Simulation summary

* monoclinic LiAgF4 (space group C2/c), (2 1 -1) surface plane: r²SCAN surface energy per unit area 0.35 J m⁻²
* monoclinic ordered Ga0.5Al0.5AsO4 (space group P21/m): HSE06 calculated direct band gap 5.17 eV, mass per unit volume 4.70 g/cc
* orthorhombic BiRu2O7 (space group I212121), (1 1 0) surface plane: r²SCAN electron work function 6.32 eV
* tetragonal Rh2RuO6 (space group P42/mnm), double counting: fixed, bands: pbesol, kelvin: 600: PBEsol+DMFT at 600 K with a fixed double counting magnetic-ion contribution to the states at the poorer edge of the DMFT gap (0 if there is no gap or a wide band sets it) 0.00 %
* MgTiN2 (space group R-3m): the relaxation of a second structure type (r2SCAN) uncorrected DFT energy gap of the chalcopyrite-type structure 2.61 eV
* orthorhombic Nb2VO7 (space group Pnna): r2SCAN+U+rVV10 formation energy from the elements -2.77 eV per atom
* Fe2CoSb3 (space group P63/mmc): r²SCAN shear modulus G 56 GPa, Young's modulus 138 GPa
* cubic LuRu (space group Pm-3m), double counting: fixed, kelvin: 600: PBEsol+DMFT at 600 K with a fixed double counting, paramagnetic DMFT gap in the paramagnetic phase 0.0 eV, ratio of the DMFT effective mass to the band mass 1.10, Sommerfeld constant per formula unit calculated within DMFT 3.9 mJ/(mol K²), largest long-lived local moment along one axis in paramagnetic DMFT 0.10 μB, largest single-axis instantaneous local moment from dynamical mean-field theory 1.42 μB
* Sr3Er2Ru12O36 (space group P-3m1), transition: Néel: r2SCAN fit to orders Néel temperature in the mean-field approximation from a fit to the energies of magnetic configurations 913 K, Weiss temperature θ from a fit to spin-configuration energies -1056 K, magnon bandwidth W from a fit to the energies of magnetic configurations 162 meV, magnon speed from a fit to the energies of magnetic configurations 46.1 km s⁻¹
* monoclinic CaRu2O5 (space group C2/c): r²SCAN calculated direct band gap 0.41 eV
* monoclinic Zn3Sb2P4 (space group P21/c): r2SCAN+rVV10 magnetization M 0.00 Bohr magnetons per atom
* triclinic MnSi2Bi (space group P1): r2SCAN+rVV10 formation energy from the elements -0.12 eV per atom
* TcMn2C (space group Pnma): PBEsol magnetization M 0.00 Bohr magnetons per atom
* orthorhombic Cs3SrPtBi (space group Pmn21), (0 1 0) surface plane: r²SCAN surface energy per unit area 0.20 J m⁻²
* orthorhombic Cu3CoFe8O16 (space group Pmna): r²SCAN magnetization M 0.14 Bohr magnetons per atom
* tetragonal FeCo3Al4 (space group P4/mmm): r²SCAN volume per atom 11.6 A^3/atom